Calculated properties

optB88-vdW//rev-vdW-DF2 gives the reaction [CH3][N]1[SiH]2[N]([CH3])[C]12[CH3]* → [CH3][N]1[Si]2[N]([CH3])[C]12[CH3]* + H* on Ni(111) (remark: not checked against measurements) an energy change of the surface reaction, each species adsorbed on its own of -0.29 eV.
HSE06 on r2SCAN geometries gives an In atom (bonded to 6 O; 2.81 Å from the defect) at interstitial H (charge -1; as a hydroxyl; nearest metals Ga at 2.4 Å, Zn at 2.5 Å, In at 2.6 Å, In at 2.8 Å and In at 2.9 Å) in amorphous In-Ga-Zn-O (In:Ga:Zn = 3:1:1) (remark: such values missed their lab check, which had only other elements; a learned potential made the glass; it may ionize in a larger cell; metals trap two of the electrons, and in HSE06 such forms are almost never as stable as charge +1; includes a lasting rearrangement of the glass) an indium-115 quadrupolar coupling C_Q of -222 MHz.
transition-state theory on ωB97M-V//r2SCAN+rVV10 gives the reaction CH3* + H* → CH4(g) (recombinative desorption) at two bonded surface atoms (Ga-CH3 and N-H) on GaN(10-10), otherwise clean, with a single Sc in the closest top site of the same kind not bonded to the site (1.32 nm² simulation cell) (remark: r2SCAN+rVV10 missed its lab check on barriers) a decadic logarithm of the kinetic constant for passing over the barrier, k in s⁻¹, at 700 °C of 0.1, a decadic logarithm of the kinetic constant for passing over the barrier, k in s⁻¹, at 900 °C of 2.3 and a decadic logarithm of the kinetic constant for passing over the barrier, k in s⁻¹, at 1100 °C of 3.9.
HSE06 (partly with r2SCAN force constants) + T-matrix and Boltzmann transport gives a substitutional iodine atom in diamond cubic silicon [#227] (q = +2, S = 1/2, n_def = 1 × 10²⁰ cm⁻³, no scattering by free electrons or holes) (remark: the same calculation in r2SCAN missed its lab check on dopants that give free carriers; leaves out scattering by the defect's spin or reorientation; from a small supercell, whose images affect the defect strongly) a lattice thermal conductivity reduction at room temperature of 67 % and a thermal resistivity increment ΔW (300 K) of 12 m K/kW.
r2SCAN predicts that zinc blende AlN with Li on 12.5% of the cation sites and Si on 25% of the cation sites (stress-free, one quasi-random Al30Si12Li6N48 cell) (remark: not checked against measurements) has a unit-cell parameter a of 4.329 Å.
transition-state theory on r2SCAN+rVV10 gives a single W adatom on the Al_0.75Ta_0.25 top layer of Al(111) (remark: not checked against measurements; the adatom is metastable, as it's lower once it enters or rearranges the surface; the added element's arrangement is assumed; the prefactor is assumed, and may be tenfold off) an exchange rate per path with a surface atom at 25 °C of 7.5e-06 s⁻¹, an exchange rate per path with a surface atom at 100 °C of 0.026 s⁻¹, an exchange rate per path with a surface atom at 250 °C of 280 s⁻¹ and an exchange rate per path with a surface atom at 400 °C of 47000 s⁻¹.
r2SCAN+rVV10 gives the etch step (*Ge)GeBr3 + H2O(g) → *GeH + GeBr3(OH)(g) (H2O breaking the last Ge-Ge back bond) on H-terminated Ge(111) (one H per surface Ge atom) (lateral cell size: 1.25 nm²) a change in surface-normal dipole per cell at the TS vs. the pre-reaction surface (outward positive) of 0.64 e Å, a Hirshfeld partial charge on the reacting oxygen in the transition state of -0.16 e, a Hirshfeld partial charge on the reacting hydrogen in the transition state of 0.07 e and a change in outward dipole moment per cell after the reaction step and removal of any gaseous product, relative to the surface before the step of 0.41 e Å.
rev-vdW-DF2 predicts that interstitial sulfur just below the silicon-terminated (10-12) surface of NbSi2 (areal sulfur concentration 1.0 nm⁻², lowest-energy configuration with the atom in the first 2.15 Å below the surface) (remark: a host atom moved far off its site; metastable, as a structure with a displaced host atom lies over 1 eV lower) has a height of S relative to the top atomic plane of the clean surface of -2.28 Å, a S–Si nearest-neighbour distance of 2.24 Å, a S–Nb nearest-neighbour distance of 2.30 Å and a q_Bader(S) of -1.35 e.
r2SCAN gives Na on Cd's site at the Te core of the Frank partial of interstitial type in CdTe (cadmium telluride) [#216] (b = 1/3⟨111⟩, line direction ⟨110⟩, stacking fault on (111), lowest-energy core structure found, one defect per 18.5 Å of dislocation line) (remark: not checked against measurements; includes the potential of a charged line, which depends on the cell) a (+1/-1) transition level above the bulk valence band maximum for the defect at the dislocation core of 0.41 eV.
HSE06 on r2SCAN geometries gives an O atom (bonded to 4 In; 3.77 Å from the defect) (the higher in coupling of 2 such) at an O vacancy with one H 3.3 Å away (charge -1; as H on metal; the missing O was bonded to 2 Ga and 1 Zn; the metals nearest to the vacant site are Ga at 1.6 Å, In at 2.0 Å, Ga at 2.2 Å, Zn at 3.3 Å and In at 3.7 Å) in amorphous In-Ga-Zn-O (In:Ga:Zn = 10:1:1) (remark: such values missed their lab check; a learned potential made the glass; it may ionize in a larger cell; metals trap two of the electrons, and in HSE06 such forms are almost never as stable as charge +1; includes a lasting rearrangement of the glass) a ¹⁷O quadrupolar coupling constant C_Q of 2.29 MHz.
r2SCAN+rVV10 predicts that the band of the C-C stretch of CH2 bonded to C and N (2 modes per cell) at the reacting site after the step O-H* + SiMe3(NC4H8) → O-SiMe2(NC4H8)* + CH4 on α-cristobalite SiO2(101) slab bearing 4.9 single silanols (≡Si-OH) per square nanometer of surface (slab model with a cell area of 1.6 nm²) (remark: not checked against measurements; the product may have lower forms) has an IR intensity per cell with the field normal to the surface of 11 km/mol.
rev-vdW-DF2 predicts that SiH4 adsorbed on silicon-terminated IrSi(011) (lattice axes b < a < c) with a precoverage of 8.9 Cl per nm² (periodic surface cell of 1.57 square nanometres) (remark: this method missed its lab check on clean surfaces) has a chemisorption or physisorption energy (negative if bound) of -0.19 eV.